DFT results

HSE06 predicts that defect chalcopyrite zinc aluminum selenide (remark: doubtful: it includes the strain energy of another functional's geometry) has a ΔE relative to P-42m of -10.64 meV/atom.